DFT results

ZrTaNb2 (space group P4/mmm), neutral Zr-on-Ta antisite, 32-atom cell by MGGAC => density of states within about 0.4 eV of the Fermi level 1.385 states/eV per atom
Ag4CoFeSc6 (space group Amm2, no. 38) by r2SCAN => density of states within about 0.4 eV of the Fermi level 0.715 states/eV per atom, energy of mixing from Sc3CoAg2 and Sc3FeAg2 in the Cmmm structure 0.784 meV/atom
IrGe2 (space group C2/m), neutral Ir vacancy, 36-atom cell by HSE06 => density of states within about 0.4 eV of the Fermi level 0.265 states/eV per atom
BiZr6Sb (space group Pm-3, no. 200), silver-for-bismuth substitution (Ag_Bi), 1 in 4 by r2SCAN => density of states within about 0.4 eV of the Fermi level 1.191 states/eV per atom
Al2Cu5ZnCa4 (space group Amm2, no. 38) by HSE06 => density of states within about 0.4 eV of the Fermi level 0.374 states/eV per atom, energy of mixing from Ca2Zn3Al and Ca2Cu3Al in the P63/mmc structure -3.025 meV/atom
Al3CuAgPt (space group Pmm2, no. 25), neutral aluminum-on-copper antisite (Al_Cu), 24-atom cell by r2SCAN+SOC => density of states within about 0.4 eV of the Fermi level 0.366 states/eV per atom
Zr3Ti4As4 (space group Immm) by PBEsol => density of states within about 0.4 eV of the Fermi level 0.668 states/eV per atom
TiHf2S2Se4 (space group P-3m1, no. 164) by optB88-vdW (remark: doubtful: the average over energy may be far from the value at the Fermi level itself, and can even change the other way) => density of states within about 0.4 eV of the Fermi level 0.288 states/eV per atom
Sn2CuAg5 (space group Fmm2, no. 42), neutral vacancy on the silver sublattice (V_Ag) (site 2 of 5), 32-atom cell by r2SCAN+SOC => density of states within about 0.4 eV of the Fermi level 0.281 states/eV per atom
Ag2AuSr (space group R3m, no. 160) by PBEsol => density of states within about 0.4 eV of the Fermi level 0.341 states/eV per atom
La2MnIr3 (space group R-3m), neutral Ir vacancy, 24-atom cell by r2SCAN+rVV10 => density of states within about 0.4 eV of the Fermi level 0.652 states/eV per atom, spin polarisation near the Fermi level -10.36 %, net spin moment of the cell 13.97 μB, largest spin moment on one atom 3.725 μB
Ta4AlSi (space group P4/mcc), W substituting for Ta, 1 in 16 by HSE06 => density of states within about 0.4 eV of the Fermi level 0.446 states/eV per atom
Cu7Sn (space group Fm-3m) by N12 (remark: doubtful) => density of states within about 0.4 eV of the Fermi level 0.282 states/eV per atom
Ti3ZrHfN5 (space group R3m, no. 160), neutral vacancy on the hafnium sublattice (V_Hf), 40-atom cell by r2SCAN+D3(BJ)-ATM+SOC => density of states within about 0.4 eV of the Fermi level 0.353 states/eV per atom
Sn6Ge5Si (space group P3m1) by HSEsol => density of states within about 0.4 eV of the Fermi level 0.119 states/eV per atom
CuPtBa (space group P-6m2, no. 187), nickel-for-platinum substitution (Ni_Pt), 1 in 8 by PBEsol => density of states within about 0.4 eV of the Fermi level 0.469 states/eV per atom
Ni2Y5As (space group Fmmm, no. 69) by HSE06 => density of states within about 0.4 eV of the Fermi level 0.641 states/eV per atom
ScCaSe2 (space group P4/nmm, no. 129), neutral vacancy on the selenium sublattice (V_Se) (next to 5 Ca and 1 Sc), 32-atom cell by rMS-RPBEl => density of states within about 0.4 eV of the Fermi level 0.394 states/eV per atom
Al5CuTi6 (space group Cmmm, no. 65), neutral titanium-on-aluminum antisite (Ti_Al) (site 2 of 3), 36-atom cell by HISS => density of states within about 0.4 eV of the Fermi level 0.617 states/eV per atom
Hf3C (space group P6322, no. 182) by LDA => density of states within about 0.4 eV of the Fermi level 0.888 states/eV per atom
B20 NiSi (space group P213, no. 198), rhodium-for-nickel substitution (Rh_Ni), 1 in 16 by r2SCAN+rVV10 => density of states within about 0.4 eV of the Fermi level 0.313 states/eV per atom
ZnCuPt2 (space group R-3m, no. 166), neutral vacancy on the copper sublattice (V_Cu), 36-atom cell by r2SCAN => density of states within about 0.4 eV of the Fermi level 0.457 states/eV per atom
Sn2HfS2Te2Se2 (space group Cm, no. 8) by mTASK => density of states within about 0.4 eV of the Fermi level 0.170 states/eV per atom
Ta3Nb3As2P4 (space group Imm2), neutral Nb-on-Ta antisite (next to 6 P), 48-atom cell by r2SCAN => density of states within about 0.4 eV of the Fermi level 0.191 states/eV per atom
AuV8Ta3 (space group P3m1, no. 156), neutral vacancy on the tantalum sublattice (v_Ta) (next to 4 Ta and 12 V), 36-atom cell by OFR2 => density of states within about 0.4 eV of the Fermi level 1.147 states/eV per atom
RuSrGe3 (space group P63/mmc, no. 194), neutral germanium self-interstitial (Ge_i), 30-atom cell by optB88-vdW (remark: doubtful: the average over energy may be far from the value at the Fermi level itself, and can even change the other way) => density of states within about 0.4 eV of the Fermi level 0.274 states/eV per atom
SnSi6CGe6 (space group P1), neutral Si vacancy (site 3 of 6), 28-atom cell by HISS => density of states within about 0.4 eV of the Fermi level 0.135 states/eV per atom
V7Al (space group R-3m) by LDA => density of states within about 0.4 eV of the Fermi level 1.348 states/eV per atom
Al4NiCo2Ir (space group R-3m, no. 166) by SOGGA => density of states within about 0.4 eV of the Fermi level 0.458 states/eV per atom, spin polarisation near the Fermi level 3.09 %, largest spin moment on one atom 0.493 μB
AgAuGe4P4 (space group P2/c, no. 13) by HSE06 => density of states within about 0.4 eV of the Fermi level 0.264 states/eV per atom
Cu3LaGe2 (space group P63/mmc, no. 194) by HSE06 => density of states within about 0.4 eV of the Fermi level 0.332 states/eV per atom
InTi2N MAX phase, tin-for-indium substitution (Sn_In), 1 in 8 by HSE06 => density of states within about 0.4 eV of the Fermi level 0.365 states/eV per atom